Calculated properties

Compound  Case  Theory  Remark  Result
Ge at the Mo Σ3 (111) symmetric tilt GB with [1-10] tilt axis (bcc)  one solute atom per 0.69 nm²  RPBE  only its sign in r2SCAN was checked against measurements  Rice-Wang change in the work of separation per solute atom (negative if embrittling) (solute at its most stable site on either fracture surface) -0.97 eV
As substituting for Si at the coincidence interface of Si-terminated CoSi2(111) with N-terminated WC-type TaN(0001)  one solute atom per 0.86 nm², matched at 7:12 surface cells, rotated by 10.9°, TaN strained by -2.2% and -2.2%  GGA-PBEsol  the same calculation in r2SCAN missed its lab check; an idealized interface, with no sites tried inside the TaN; a lower structure may exist; the clean interface may be only metastable; the conductor would break within itself first; the fracture surfaces are metastable  Rice-Wang change in the work of separation per solute atom (negative if embrittling) (solute on the CoSi2 fracture surface) -1.07 eV
interstitial N at the Σ3 (112)[1-10] symmetric tilt grain boundary in L12 Al3Sc  one solute atom per 1.64 nm²  GGA-PBEsol  not checked against measurements; the cut leaves faces that lie above the crystal's plain ones  Rice-Wang change in the work of separation per solute atom (negative if embrittling) (solute at its most stable site on either fracture surface) -0.32 eV
Co at the [1-210](10-13) STGB in hcp Ru (tilt axis [1-210], boundary plane (10-13))  one solute atom per 0.67 nm²  RPBE  only its sign in r2SCAN was checked against measurements  Rice-Wang change in the work of separation per solute atom (negative if embrittling) (solute left where the cleavage finds it) -0.19 eV
Co at the Σ13 (320) symmetric tilt grain boundary about [001] in fcc Cu  one solute atom per 0.69 nm²  GGA-PBEsol  only its sign in r2SCAN was checked against measurements  Rice-Wang change in the work of separation per solute atom (negative if embrittling) (solute at its most stable site on either fracture surface) -0.24 eV
Co at the coincidence interface of Mo(001) with TiN(001)  one solute atom per 0.79 nm², matched at 8:9 surface cells, rotated by 45°, TiN strained by -0.7% and -0.7%  GGA-PBEsol  the same calculation in r2SCAN missed its lab check; an idealized interface, with no sites tried inside the TiN  Rice-Wang change in the work of separation per solute atom (negative if embrittling) (solute on the Mo fracture surface) 1.32 eV
substitutional S at the Ru site of the Σ5 (210)[001] symmetric tilt grain boundary in CsCl-type RuAl  one solute atom per 1.19 nm²  r²SCAN  not checked against measurements; the host has moments that may be an artifact  Rice-Wang change in the work of separation per solute atom (negative if embrittling) (solute at its most stable site on either fracture surface) -1.37 eV; change in the work of separation per area (solute at its most stable site on either fracture surface) -0.18 J/m²; free-surface segregation energy from a substitutional site in bulk RuAl (negative if bound) (solute at its most stable site on either fracture surface) -3.46 eV
Al_W substitutional defect at the coincidence-site interface of tetragonal-phase WSi2(110) and Ti-terminated TiN(111)  one solute atom per 0.71 nm², matched at 4:9 surface cells, rotated by 0.2°, TiN strained by 1.2% and 0.4%  r²SCAN  this method missed its lab check; an idealized interface, with no sites tried inside the TiN; the conductor would break within itself first  Rice-Wang change in the work of separation per solute atom (negative if embrittling) (solute on the WSi2 fracture surface) -1.14 eV; change in the work of separation per area (solute on the WSi2 fracture surface) -0.26 J/m²
interstitial B at the metastable form of the coincidence interface of IrAl(110) with O-terminated α-quartz SiO2(0001)  one solute atom per 1.27 nm², matched at 10:6 surface cells, rotated by 0°, SiO2 strained by 1.4% and -0.6%  GGA-PBEsol  the same calculation in r2SCAN missed its lab check; an idealized interface, with no sites tried inside the SiO2; the partner has distorted; the clean interface may be only metastable; the conductor would break within itself first; the fracture surfaces are metastable; the bare oxygen-rich face may have a lower form  Rice-Wang change in the work of separation per solute atom (negative if embrittling) (solute on the IrAl fracture surface) 0.25 eV
W at the Σ5 (210)[001] symmetric tilt grain boundary in fcc Rh  one solute atom per 0.81 nm²  r²SCAN  only its sign was checked against measurements; the host has moments that may be an artifact  Rice-Wang change in the work of separation per solute atom (negative if embrittling) (solute at its most stable site on either fracture surface) -0.21 eV; change in the work of separation per area (solute at its most stable site on either fracture surface) -0.04 J/m²
B substituting for Si at the (113) twin boundary in C54 TiSi2  one solute atom per 0.72 nm², with a the shortest axis and c the longest  GGA-PBEsol  not checked against measurements; the fracture surfaces are metastable  Rice-Wang change in the work of separation per solute atom (negative if embrittling) (solute at its most stable site on either fracture surface) -0.17 eV
Cl replacing Si at the commensurate interface of B20 CoSi(001) with O-terminated α-quartz SiO2(0001)  one solute atom per 1.54 nm², matched at 8:7 surface cells, rotated by 0°, SiO2 strained by 2.9% and 1.8%  GGA-PBEsol  the same calculation in r2SCAN missed its lab check; an idealized interface, with no sites tried inside the SiO2; the partner has distorted; the host has moments that may be an artifact; the interface was relaxed in a higher electronic state; a lower, rearranged form isn't counted; the conductor would break within itself first; the fracture surfaces are metastable; the bare oxygen-rich face may have a lower form  Rice-Wang change in the work of separation per solute atom (negative if embrittling) (solute on the CoSi fracture surface) -1.72 eV
W at the coincidence interface of Rh(111) with O-terminated α-quartz SiO2(0001)  one solute atom per 0.81 nm², matched at 13:4 surface cells, rotated by 13.9°, SiO2 strained by -1.5% and -1.5%  GGA-PBEsol  the same calculation in r2SCAN missed its lab check; an idealized interface, with no sites tried inside the SiO2; the fracture surfaces are metastable; the bare oxygen-rich face may have a lower form  Rice-Wang change in the work of separation per solute atom (negative if embrittling) (solute on the Rh fracture surface) 0.93 eV
H at the Ru(0001)/O-terminated α-quartz SiO2(0001) coincidence interface  one solute atom per 0.82 nm², matched at 13:4 surface cells, rotated by 13.9°, SiO2 strained by -0.9% and -0.9%  RPBE  the same calculation in r2SCAN missed its lab check; an idealized interface, with no sites tried inside the SiO2; the fracture surfaces are metastable; the bare oxygen-rich face may have a lower form  Rice-Wang change in the work of separation per solute atom (negative if embrittling) (solute on the Ru fracture surface) -0.28 eV
O at the Σ11 (113)[1-10] symmetric tilt grain boundary in fcc Al  one solute atom per 0.93 nm²  r²SCAN  only its sign was checked against measurements  Rice-Wang change in the work of separation per solute atom (negative if embrittling) (solute left where the cleavage finds it) -0.44 eV; change in the work of separation per area (solute left where the cleavage finds it) -0.08 J/m²
N at the Rh(111)/Ti(0001) coincidence interface  one solute atom per 1.00 nm², matched at 16:13 surface cells, rotated by 13.9°, Ti strained by 1.6% and 1.6%  r²SCAN  this method missed its lab check; an idealized interface, with no sites tried inside the Ti; a lower, rearranged form isn't counted; the conductor would break within itself first  Rice-Wang change in the work of separation per solute atom (negative if embrittling) (solute on the Rh fracture surface) 1.53 eV; change in the work of separation per area (solute on the Rh fracture surface) 0.24 J/m²
Si at the Cu(111)/α-quartz SiO2(0001) coincidence interface with O-terminated SiO2  one solute atom per 0.66 nm², matched at 4:1 surface cells, rotated by 0°, SiO2 strained by 2.8% and 2.8%  r²SCAN  this method missed its lab check; an idealized interface, with no sites tried inside the SiO2; the conductor would break within itself first; the bare oxygen-rich face may have a lower form  Rice-Wang change in the work of separation per solute atom (negative if embrittling) (solute on the Cu fracture surface) 1.21 eV; change in the work of separation per area (solute on the Cu fracture surface) 0.29 J/m²
Al at the coincidence interface of Ir(111) with Ti-terminated TiN(111)  one solute atom per 1.02 nm², matched at 16:13 surface cells, rotated by 13.9°, TiN strained by 0.8% and 0.8%  GGA-PBEsol  the same calculation in r2SCAN missed its lab check; an idealized interface, with no sites tried inside the TiN; the conductor would break within itself first  Rice-Wang change in the work of separation per solute atom (negative if embrittling) (solute on the Ir fracture surface) -0.56 eV
Re at the coincidence interface of Mo(110) with Ta-terminated WC-type TaN(0001)  one solute atom per 1.05 nm², matched at 15:14 surface cells, rotated by 0.4°, TaN strained by 1.4% and -0.7%  RPBE  the same calculation in r2SCAN missed its lab check; an idealized interface, with no sites tried inside the TaN  Rice-Wang change in the work of separation per solute atom (negative if embrittling) (solute on the TaN fracture surface) 0.89 eV
O at the Cu/TaN coincidence phase boundary, (111) plane of Cu against the Ta-terminated (0001) plane of WC-type TaN  one solute atom per 0.66 nm², matched at 4:3 surface cells, rotated by 30°, TaN strained by -0.6% and -0.6%  RPBE  the same calculation in r2SCAN missed its lab check; an idealized interface, with no sites tried inside the TaN; the conductor would break within itself first  Rice-Wang change in the work of separation per solute atom (negative if embrittling) (solute on the TaN fracture surface) -2.83 eV
NiAl (CsCl prototype), Σ3 (112)[1-10] symmetric tilt grain boundary, Cu on Al site  one solute atom per 0.80 nm²  GGA-PBEsol  not checked against measurements  Rice-Wang change in the work of separation per solute atom (negative if embrittling) (solute at its most stable site on either fracture surface) 0.25 eV
Cl substituting for Si at the coincidence interface of tetragonal MoSi2(110) with N-terminated TiN(111)  one solute atom per 0.71 nm², matched at 4:9 surface cells, rotated by 0.1°, TiN strained by 0.9% and 0.6%  GGA-PBEsol  the same calculation in r2SCAN missed its lab check; an idealized interface, with no sites tried inside the TiN; the fracture surfaces are metastable  Rice-Wang change in the work of separation per solute atom (negative if embrittling) (solute on the TiN fracture surface) -0.15 eV
Cu at a Co site of the [001] Σ5 (310) symmetric tilt grain boundary in C1 (CaF2-type) CoSi2  one solute atom per 0.89 nm²  RPBE  not checked against measurements; the host has moments that may be an artifact; the fracture surfaces are metastable  Rice-Wang change in the work of separation per solute atom (negative if embrittling) (solute left where the cleavage finds it) -0.49 eV
Si segregant at the N-terminated Rh(111)/TiN(111) coincidence interface  one solute atom per 1.00 nm², matched at 16:13 surface cells, rotated by 13.9°, TiN strained by -0.4% and -0.4%  RPBE  the same calculation in r2SCAN missed its lab check; an idealized interface, with no sites tried inside the TiN  Rice-Wang change in the work of separation per solute atom (negative if embrittling) (solute on the Rh fracture surface) -0.36 eV
O at the coincidence-site interface joining W(001) to TiN(001)  one solute atom per 0.80 nm², matched at 8:9 surface cells, rotated by 45°, TiN strained by -0.2% and -0.2%  GGA-PBEsol  the same calculation in r2SCAN missed its lab check; an idealized interface, with no sites tried inside the TiN  Rice-Wang change in the work of separation per solute atom (negative if embrittling) (solute on the TiN fracture surface) 0.36 eV
C11b MoSi2 (114)[1-10] symmetric tilt grain boundary containing interstitial F  one solute atom per 0.81 nm²  r²SCAN  not checked against measurements; the host has moments that may be an artifact; the fracture surfaces are metastable  Rice-Wang change in the work of separation per solute atom (negative if embrittling) (solute at its most stable site on either fracture surface) -3.56 eV; change in the work of separation per area (solute at its most stable site on either fracture surface) -0.70 J/m²; free-surface segregation energy from an interstitial site in bulk MoSi2 (negative if bound) (solute at its most stable site on either fracture surface) -6.99 eV
P impurity at the Σ9 (114)[1-10] symmetric tilt grain boundary in body-centered cubic W  one solute atom per 0.85 nm²  RPBE  only its sign in r2SCAN was checked against measurements  Rice-Wang change in the work of separation per solute atom (negative if embrittling) (solute at its most stable site on either fracture surface) -1.38 eV
Ru_Si substitutional defect at the (110) twin boundary in MnP-type NiSi  one solute atom per 0.68 nm²  RPBE  not checked against measurements; a lower, rearranged form isn't counted; the fracture surfaces are metastable  Rice-Wang change in the work of separation per solute atom (negative if embrittling) (solute at its most stable site on either fracture surface) -0.73 eV
substitutional S on Al sites at the RuAl(110)/TaN(0001) interface (WC-type TaN, Ta-terminated)  one solute atom per 1.51 nm², matched at 6:10 surface cells, rotated by 24.7°, TaN strained by 1.6% and -0.5%  GGA-PBEsol  the same calculation in r2SCAN missed its lab check; an idealized interface, with no sites tried inside the TaN; the conductor would break within itself first  Rice-Wang change in the work of separation per solute atom (negative if embrittling) (solute on the RuAl fracture surface) -0.27 eV
Ni_Al at the (101)[010] symmetric tilt grain boundary in θ-CuAl2  one solute atom per 0.92 nm²  r²SCAN  not checked against measurements; a lower structure of the clean boundary exists  Rice-Wang change in the work of separation per solute atom (negative if embrittling) (solute left where the cleavage finds it) 0.81 eV; change in the work of separation per area (solute left where the cleavage finds it) 0.14 J/m²; free-surface segregation energy from a substitutional site in bulk CuAl2 (negative if bound) (solute left where the cleavage finds it) -0.04 eV